Calculations on Pnma GeSe(100) on Fm-3m HfO2(110) with r²SCAN+rVV10 with HSE06 band edges yield a valence band lineup (GeSe measured from HfO2) of 2.67 eV and a conduction band lineup (GeSe measured from HfO2) of -1.43 eV.